NiAl [Pm-3m], randomly placed Ta atoms on Al sites, 6.1 per 100 lattice sites, or 12% of the Al sites, begun with parallel moments, atoms at rest, averaged over directions; PBEsol + Kubo-Greenwood; residual resistivity of one spin channel alone (spin parallel to the starting moments) 130 μΩ cm; residual resistivity of one spin channel alone (spin antiparallel to the starting moments) 130 μΩ cm
Al3V [No. 139], disorder due to antisite defects, D022 structure, long-range order parameter 0.75, where 1 is ordered and 0 random, begun with parallel moments, atoms at rest, averaged over directions; PBEsol + Kubo-Greenwood (remark: not checked against measurements; unreliable and perhaps mostly an artifact, as the method gives even the perfect crystal a sizable resistivity; the host has few or slow carriers, so it may be off severalfold); residual resistivity of one spin channel alone (spin parallel to the starting moments) 500 μΩ cm; residual resistivity of one spin channel alone (spin antiparallel to the starting moments) 500 μΩ cm